Within DFT-r2SCAN, SrAg2PbF8 [Pmmm] is found to have a ΔEf of -2.32 eV per atom. La2N2S [C2/c] was studied in DFT-r2SCAN, where its mh* along b equals 0.31 mₑ, its hole effective mass at 35° from the c axis equals 1.5 mₑ and its hole effective mass at 35° from the a* axis equals 7.3 mₑ. Within r2SCAN+rVV10, Ca4NTe2 [I4/mmm] is found to have a CIE 1976 lightness of 41, a CIELAB a* of -1, a CIELAB b* of -17 and a C* (CIELAB color) of 17. Sr3In2P4 [Pnnm] was studied in r2SCAN+rVV10, where its electron effective mass along the c axis equals 0.15 mₑ, its electron effective mass me* along the a direction equals 0.23 mₑ and its effective mass of electrons along the crystallographic b axis equals 0.36 mₑ. Within r2SCAN+rVV10, C8H16N2O2 [P21/c] is found to have an atomic volume of 8.5 Å³/atom. Within r2SCAN shifted to the HSE06 gap, KGaF4 (potassium tetrafluorogallate) [Cmcm] is found to have a direct-transition absorption onset at α = 1 × 10⁴ cm⁻¹ of 8.28 eV, a theoretical E_onset − Eg of 0.32 eV, a direct-transition absorption onset at α = 10 × 10⁴ cm⁻¹ of 8.95 eV, a direct contribution to the absorption coefficient at 589 nm of 0.00 per μm and a η_max of an ideal 0.5 μm thick solar cell (direct transitions only) of 0.0 %. Cs2RhBr2Cl4 [I4/mmm] was studied in DFT-r2SCAN, where its Curie transition temperature equals 79 K, its magnetic transition temperature (MFA) equals 102 K, its ΘCW equals 102 K and its magnon bandwidth equals 104 meV. Within DFT-r2SCAN, Sr4BiO(PO4)3 [P21/m] is found to have an atomic volume of 14.2 Å³/atom. BaSr2PbCl8 [Pmmm] was studied in r2SCAN shifted to the HSE06 gap + spin-orbit coupling, where its direct-transition absorption onset at α = 1 × 10⁴ cm⁻¹ equals 4.62 eV, its theoretical E_onset − Eg equals 0.10 eV, its direct-transition absorption onset at α = 10 × 10⁴ cm⁻¹ equals 4.76 eV, its direct contribution to the absorption coefficient at 589 nm equals 0.00 per μm and its η_max of an ideal 0.5 μm thick solar cell (direct transitions only) equals 0.0 %. LuAg2ScO4 [P-3m1] was studied in r2SCAN shifted to the HSE06 gap, where its ordinary refractive index at 589 nm equals 2.25 and its refractive index for 589 nm light polarised parallel to the c-axis equals 2.15. LiPbClF2 [Cmcm] was studied in DFT-r2SCAN, where its energy separation between the two highest valence bands equals 0.00 eV. Ba(OCN)I [Pnma] was studied in r2SCAN shifted to the HSE06 gap, where its na(589 nm) equals 1.84, its refractive index along the b axis at 589 nm equals 1.84 and its refractive index for 589 nm light polarised parallel to the c-axis equals 2.01. Within DFT-r2SCAN, La4Rh3Si [Pmm2] is found to have a resistivity–mean free path product along the worst axis of 36.1 ×10⁻¹⁶ Ω m². Within DFT-r2SCAN, BaMgAgAl [R3m] is found to have a resistivity–mean free path product along the worst axis of 34.6 ×10⁻¹⁶ Ω m². Within DFT-r2SCAN, SrRhGa4Ge2 [P4/mmm] is found to have a Rh 4d orbital occupancy per atom of 8.4, an occupied Rh 4d band center relative to the Fermi level of -2.89 eV, a Ga 4s orbital occupancy per atom of 1.1, an occupied Ga 4s band center relative to the Fermi level of -6.59 eV, a Ga 4p orbital occupancy per atom of 2.0 and an occupied Ga 4p band center relative to the Fermi level of -4.03 eV. WMnAs2 [Pmn21] was studied in DFT-r2SCAN, where its m(W) equals -0.09 μB and its m(Mn) equals 3.36 μB. Mn2CoAl [F-43m] was studied in DFT-r2SCAN, where its volume scaling exponent of the magnetic moment equals 1.34 and its K equals 104 GPa. Within r2SCAN+U+rVV10, InSnVF6 [P1] is found to have an effective mass of holes within the layers of 3.5 mₑ, a hole DOS effective mass of 4.5 mₑ, an effective DOS Nv (T = 300 K) of 2.4e+20 cm^-3, a valence-band separation Ev1 − Ev2 within the VBM spin channel of 0.16 eV and an energy distance to the opposite-spin VBM of 0.37 eV. Within DFT-r2SCAN, HfTiNiIr [F-43m] is found to have a ΔEf of -0.67 eV per atom. Ca2PtGe2 [C2/m] was studied in DFT-r2SCAN, where its Pt 5d orbital occupancy per atom equals 9.1, its occupied Pt 5d band center relative to the Fermi level equals -3.46 eV, its Ge 4s orbital occupancy per atom equals 1.6, its occupied Ge 4s band center relative to the Fermi level equals -8.45 eV, its Ge 4p orbital occupancy per atom equals 3.4 and its occupied Ge 4p band center relative to the Fermi level equals -2.50 eV. Sc3TaCo4 [Pmmm] was studied in DFT-r2SCAN, where its ε′(633 nm) equals 12 and its imaginary dielectric function ε2(633 nm) equals 16. Within DFT-r2SCAN, Ti4CoGa3 [Pmm2] is found to have a resistivity–mean free path product along the worst axis of 105 ×10⁻¹⁶ Ω m². Ba2Mg3H10 [C2/m] was studied in r2SCAN + spin-orbit coupling, where its spin splitting of the valence band equals 0.00 meV, its linear-in-k valence-band spin-splitting parameter equals 0.00 eV Å, its spin splitting of the conduction band equals 0.00 meV and its spin-splitting parameter α of the conduction band equals 0.00 eV Å. ZrTiCS [P-6m2] was studied in DFT-r2SCAN, where its modulus of elasticity in shear equals 126 GPa, its elastic modulus (E) equals 305 GPa, its Poisson's ratio equals 0.21, its crystallographic density Dx equals 5.43 g/cm³, its K equals 178 GPa and its A^U equals 0.09.